Calculated properties

* Ba2Zn3In4Al [#115]: DFT (r2SCAN) Ba 5d contribution to N(EF) in states per eV per Ba atom 0.46, Zn 3d contribution to N(EF) in states per eV per Zn atom 0.009, In 5s contribution to N(EF) in states per eV per In atom 0.037, In 5p contribution to N(EF) in states per eV per In atom 0.43, Al 3p contribution to N(EF) in states per eV per Al atom 0.21
* Sc2RhCuGa4 [#38]: DFT (r2SCAN) mean atoms-in-molecules (AIM) basin volume for Sc 11.5 Å³, mean atoms-in-molecules (AIM) basin volume for Rh 21.1 Å³, mean atoms-in-molecules (AIM) basin volume for Cu 16.2 Å³, mean atoms-in-molecules (AIM) basin volume for Ga 17.3 Å³
* K3FeNp2O9 [#164]: hybrid DFT (HSE06) calculated smallest valence-to-conduction band separation at the same k-point 3.27 eV
* Ba4CuInS6 [#14]: hybrid DFT (HSE06) calculated smallest valence-to-conduction band separation at the same k-point 2.49 eV, calculated SOC-corrected band gap 2.48 eV
* LiCa2PuO6 [#14]: r²SCAN+U modulus of the Pu atomic spin moment with SO coupling 1.12 μ_B, spin contribution to the total magnetic moment with SOC 0.98 μB per formula unit
* ScPt5Sb [#123]: DFT (r2SCAN) nearest-neighbour Pt–Sb distance 2.69 Å, distance between nearest platinum atoms 2.81 Å, nearest-neighbour Sc–Pt distance 2.81 Å
* BaCa2MoN4 [#61]: DFT (r2SCAN) volume 17 Å3/atom
* HfP2O7 [#58]: r²SCAN + spin-orbit coupling spin-orbit-induced spin splitting in the valence band 0.00 meV, α (VB spin splitting) 0.00 eV Å, spin-splitting energy ΔE (CB) 0.00 meV, conduction-band spin-splitting constant α 0.00 eV Å